Calculated properties

## VAgAl in P4/nmm, tetragonal
DFT (r2SCAN) results
DOS at the Fermi level: 0.41 per eV per atom

## LiNi2P2 in I4/mmm
DFT (r2SCAN) results
DOS at the Fermi level: 0.48 per eV per atom

## Tb<sub>2</sub>Ir<sub>3</sub>Ge<sub>5</sub> in Ibam, orthorhombic
DFT (r2SCAN) results
DOS at the Fermi level: 0.34 per eV per atom

## BaMg<sub>11</sub>Zn in C2/m, monoclinic
DFT (r2SCAN) results
DOS at the Fermi level: 0.37 per eV per atom

## ScRh2Ge in P4/mmm
DFT (r2SCAN) results
DOS at the Fermi level: 0.35 per eV per atom

## Ti<sub>6</sub>RuGa<sub>3</sub> in P2<sub>1</sub>/m, monoclinic
DFT (r2SCAN) results
DOS at the Fermi level: 0.58 per eV per atom

## Y<sub>2</sub>CoAuC in P4/mmm, tetragonal
DFT (r2SCAN) results
DOS at the Fermi level: 0.41 per eV per atom

## CePd2Al in No. 62
DFT (r2SCAN) results
DOS at the Fermi level: 0.67 per eV per atom

## CaPd<sub>6</sub>Cu<sub>6</sub> in Immm, orthorhombic
DFT (r2SCAN) results
DOS at the Fermi level: 0.28 per eV per atom

## VPd<sub>8</sub>In<sub>2</sub> in C2/m, monoclinic
DFT (r2SCAN) results
DOS at the Fermi level: 0.48 per eV per atom

## La4SnSe2S in Imma
r²SCAN+rVV10 results
DOS at the Fermi level: 0.40 per eV per atom

## Zr3Rh in Cmcm
DFT (r2SCAN) results
DOS at the Fermi level: 0.98 per eV per atom

## YCoGe<sub>2</sub> in Immm, orthorhombic
DFT (r2SCAN) results
DOS at the Fermi level: 0.34 per eV per atom

## AgAu2Zn4 in P21/m
DFT (r2SCAN) results
DOS at the Fermi level: 0.22 per eV per atom

## Cr<sub>9</sub>(PO<sub>4</sub>)<sub>8</sub> in P-1, triclinic
r²SCAN+U results
DOS at the Fermi level: 0.25 per eV per atom

## Ag<sub>6</sub>Au<sub>2</sub>Al in C2/m, monoclinic
DFT (r2SCAN) results
DOS at the Fermi level: 0.26 per eV per atom